First-principles data

monoclinic MoSSe in Cm, +1.5% biaxial strain in the (100) plane by HISS+SOC → computed minimum direct band gap 1.647 eV
trigonal In2Ga4P3Sb3 in P3m1 by PET-OMat-S (machine-learned potential) → min. optical phonon freq. at Γ (imag. as negative) 27.23 cm^-1, average κL at 300 K 4.770 W/(m K), in-plane (⊥ c) lattice thermal conductivity at 300 K 5.549 W/(m K), lattice contribution to the c-axis thermal conductivity at 300 K 3.214 W/(m K), orientation-averaged phonon thermal conductivity at 300 K for isotopically pure material 4.811 W/(m K)
rhombohedral Y2VIr3 in R-3m by rMS-RPBEl (remark: doubtful: it includes the strain energy of another functional's geometry) → E_form -0.80 eV/atom
HfAuAl in F-43m, +1% biaxial strain in the (001) plane by r²SCAN → ρ_calc 10.90 g/cc, ⟨dNN⟩ 2.710 Å, minimum distance from Al to its nearest neighbors 2.710 Å, distance from aluminum to the furthest atom in its first coordination sphere 2.710 Å, relative change in the (001) interplanar spacing -0.954 %